Simulation summary

We ran r2SCAN+rVV10 on As1 Cd1 Sb1 Sn1 in Cc, No. 9 and found that its vibrational Helmholtz energy A_vib at 50 K is 22 meV/atom, its vibrational Helmholtz energy A_vib at 100 K is 15 meV/atom, its vibrational Helmholtz energy A_vib at 200 K is -12 meV/atom, its vibrational Helmholtz energy A_vib at 298 K is -50 meV/atom, its vibrational Helmholtz energy A_vib at 600 K is -212 meV/atom and its vibrational Helmholtz energy A_vib at 1000 K is -487 meV/atom. When cotunnite-type CaF2 is calculated with r²SCAN, the vibrational Helmholtz energy A_vib at 50 K is 47 meV/atom, the vibrational Helmholtz energy A_vib at 100 K is 46 meV/atom, the vibrational Helmholtz energy A_vib at 200 K is 35 meV/atom, the vibrational Helmholtz energy A_vib at 298 K is 15 meV/atom, the vibrational Helmholtz energy A_vib at 600 K is -87 meV/atom and the vibrational Helmholtz energy A_vib at 1000 K is -279 meV/atom. When Mg6 Mn1 S8 in Fm-3m, No. 225 is calculated with r²SCAN, the vibrational Helmholtz energy A_vib at 50 K is 43 meV/atom, the vibrational Helmholtz energy A_vib at 100 K is 42 meV/atom, the vibrational Helmholtz energy A_vib at 200 K is 30 meV/atom, the vibrational Helmholtz energy A_vib at 298 K is 9 meV/atom, the vibrational Helmholtz energy A_vib at 600 K is -96 meV/atom and the vibrational Helmholtz energy A_vib at 1000 K is -295 meV/atom. When Ir2S3 in Pbcn is calculated with r²SCAN, the vibrational Helmholtz energy A_vib at 50 K is 52 meV/atom, the vibrational Helmholtz energy A_vib at 100 K is 50 meV/atom, the vibrational Helmholtz energy A_vib at 200 K is 39 meV/atom, the vibrational Helmholtz energy A_vib at 298 K is 20 meV/atom, the vibrational Helmholtz energy A_vib at 600 K is -79 meV/atom and the vibrational Helmholtz energy A_vib at 1000 K is -267 meV/atom. When Ag1 Cu1 Hg1 S4 Si1 in I-4, No. 82 is calculated with r²SCAN, the vibrational Helmholtz energy A_vib at 50 K is 37 meV/atom, the vibrational Helmholtz energy A_vib at 100 K is 32 meV/atom, the vibrational Helmholtz energy A_vib at 200 K is 11 meV/atom, the vibrational Helmholtz energy A_vib at 298 K is -20 meV/atom, the vibrational Helmholtz energy A_vib at 600 K is -155 meV/atom and the vibrational Helmholtz energy A_vib at 1000 K is -393 meV/atom. When roquesite (CuInS2) is calculated with r²SCAN, the vibrational Helmholtz energy A_vib at 50 K is 35 meV/atom, the vibrational Helmholtz energy A_vib at 100 K is 30 meV/atom, the vibrational Helmholtz energy A_vib at 200 K is 11 meV/atom, the vibrational Helmholtz energy A_vib at 298 K is -19 meV/atom, the vibrational Helmholtz energy A_vib at 600 K is -151 meV/atom and the vibrational Helmholtz energy A_vib at 1000 K is -386 meV/atom. When Ho1 P1 S1 in Pnma, No. 62 is calculated with r²SCAN, the vibrational Helmholtz energy A_vib at 50 K is 39 meV/atom, the vibrational Helmholtz energy A_vib at 100 K is 37 meV/atom, the vibrational Helmholtz energy A_vib at 200 K is 22 meV/atom, the vibrational Helmholtz energy A_vib at 298 K is -3 meV/atom, the vibrational Helmholtz energy A_vib at 600 K is -122 meV/atom and the vibrational Helmholtz energy A_vib at 1000 K is -337 meV/atom. We ran r²SCAN on ordered Ba0.25Sr0.75O in Pm-3m, No. 221 and found that its vibrational Helmholtz energy A_vib at 50 K is 37 meV/atom, its vibrational Helmholtz energy A_vib at 100 K is 34 meV/atom, its vibrational Helmholtz energy A_vib at 200 K is 17 meV/atom, its vibrational Helmholtz energy A_vib at 298 K is -10 meV/atom, its vibrational Helmholtz energy A_vib at 600 K is -134 meV/atom and its vibrational Helmholtz energy A_vib at 1000 K is -357 meV/atom. When Be1 I3 Rb1 in C2/m, No. 12 is calculated with r2SCAN+rVV10, the vibrational Helmholtz energy A_vib at 50 K is 22 meV/atom, the vibrational Helmholtz energy A_vib at 100 K is 12 meV/atom, the vibrational Helmholtz energy A_vib at 200 K is -22 meV/atom, the vibrational Helmholtz energy A_vib at 298 K is -68 meV/atom, the vibrational Helmholtz energy A_vib at 600 K is -249 meV/atom and the vibrational Helmholtz energy A_vib at 1000 K is -548 meV/atom. When Ca3Ga5 in Cmcm is calculated with r²SCAN, the vibrational Helmholtz energy A_vib at 50 K is 27 meV/atom, the vibrational Helmholtz energy A_vib at 100 K is 23 meV/atom, the vibrational Helmholtz energy A_vib at 200 K is 2 meV/atom, the vibrational Helmholtz energy A_vib at 298 K is -30 meV/atom, the vibrational Helmholtz energy A_vib at 600 K is -171 meV/atom and the vibrational Helmholtz energy A_vib at 1000 K is -418 meV/atom. We ran r2SCAN+rVV10 on C6H8CdN10O2 in Fdd2, No. 43 and found that its vibrational Helmholtz energy A_vib at 50 K is 184 meV/atom, its vibrational Helmholtz energy A_vib at 100 K is 183 meV/atom, its vibrational Helmholtz energy A_vib at 200 K is 176 meV/atom, its vibrational Helmholtz energy A_vib at 298 K is 165 meV/atom, its vibrational Helmholtz energy A_vib at 600 K is 109 meV/atom and its vibrational Helmholtz energy A_vib at 1000 K is -3 meV/atom. We ran r²SCAN on F6 K2 Na1 Ru1 in P21/c, No. 14 and found that its vibrational Helmholtz energy A_vib at 50 K is 43 meV/atom, its vibrational Helmholtz energy A_vib at 100 K is 39 meV/atom, its vibrational Helmholtz energy A_vib at 200 K is 23 meV/atom, its vibrational Helmholtz energy A_vib at 298 K is -3 meV/atom, its vibrational Helmholtz energy A_vib at 600 K is -123 meV/atom and its vibrational Helmholtz energy A_vib at 1000 K is -341 meV/atom.